Calculated properties

A sheet of Ti2S2Se [P-3m1] (2 layers) was studied in PBE+D3(BJ), where its work function equals 4.60 eV.
The (010) surface of Hf2NbTi2C5 [Imm2] (4.5 Å film) was studied in r2SCAN, where its work function equals 3.26 eV.
Within PBEsol, a (110) slab of Ta (about 14 Å thick, with molybdenum in place of the outermost tantalum) is found to have a work function of 4.52 eV.
Within PBEsol, the (010) surface of ZrRuSi2 [Pmc21] (21.2 Å film) is found to have a work function of 3.05 eV.